{"compound": "bare (111)-oriented copper surface", "system": "Bi atom (bonded to 3 Cu of the surface) of reacted BiCl3 (split into Bi (on Cu) and 3 × Cl (on Cu)), surface concentration Γ = 1.14 nm⁻²", "method": "r2SCAN+rVV10", "remark": "other products may be lower", "adsorbate–substrate bond distance d(Bi–Cu) [Å]": 2.59, "height relative to the topmost heavy atom of the surface before adsorption [Å]": 2.1}